crystal	symmetry	functional	remark	ΔE‡(H2* dissociation, MLIP//MLIP) [eV]	MLIP transition-state energy for H2 dissociation on MLIP-relaxed structures [eV]	dissociative adsorption energy of H2 with fragments on neighboring sites, relaxed and evaluated with a machine-learned potential [eV]
NiPdGe(111) surface	P4/nmm	PET-MAD, on structures that it relaxed and DFT didn't	on (111), next to Ni	0.04	-0.46	-0.80